Calculated properties

AuHgBr$_4$ (C2/c) by r²SCAN+rVV10 => average electron effective mass 3.30 m_0
C$_{10}$H$_{11}$NO$_4$ (P$\bar{1}$) by r²SCAN+rVV10 => electron DOS effective mass 15 m_0, effective DOS N$_c$ (T = 300 K) 1.4e+21 cm⁻³, energy offset of the second conduction band from the first 0.00 eV, m$_h$ 24 m_0, effective hole mass for density of states calculations 17 m_0, effective DOS N$_v$ (T = 300 K) 1.7e+21 cm⁻³
monoclinic calcium acetylide-III by DFT-r2SCAN => avg. Bader vol. (Ca) 13.0 Å^3, avg. Bader vol. (C) 17.7 Å^3
MgBi$_2$O$_5$ (P2$_1$/c) by DFT-r2SCAN => electric field gradient V$_{zz}$ at Mg -1.86 ×10²¹ V/m², η of the EFG at Mg 0.76, Mg NQCC (absolute value) 8.93 MHz, highest NQR transition frequency for Mg 2.46 MHz
NaPuO$_5$P (C2/c) by DFT-r2SCAN => average volume per atom 14.5 Å³/atom
Ga$_2$Ni$_6$B (Fm$\bar{3}$m) by DFT-r2SCAN => electric field gradient V$_{zz}$ at Ni -0.84 ×10²¹ V/m², η of the EFG at Ni 0.00, Ni NQCC (absolute value) 3.31 MHz, highest NQR transition frequency for Ni 1.65 MHz, electric field gradient V$_{zz}$ at Ga 0.00 ×10²¹ V/m², electric field gradient V$_{zz}$ at B 0.00 ×10²¹ V/m²
RuMgO$_4$ (P2$_1$/c) by DFT-r2SCAN => maximum local spin magnetic moment μ$_{spin}$ within a sphere 0.86 μ_B, total energy of the lowest non-AM ordering minus that of the lowest AM ordering -2.6 meV per magnetic atom
AgCuIn2S4 (I-42m) by DFT-r2SCAN => average electron effective mass 0.11 m_0